Computed values

Within transition-state theory on r2SCAN+rVV10, MoCl5 adsorbed on a full inhibitor layer of (dimethylamino)trimethylsilane (bound by SiMe3(NMe2) + H* → SiC3H9* + C2H7N; 0.7 per nm²) on methylated amorphous SiO2 (a model of SiOCH), with 2.8 Si-CH3 and 1.4 OH per nm² (1.45 nm² cell, gas at 10 Pa) (remark: not checked against measurements; one patch of a glass that a learned potential made; the slab may have a lower form; with estimated vibrations) is found to have a common logarithm of the fraction of sites occupied by the intact molecule at equilibrium at 400 °C, disregarding reactions of -9.4.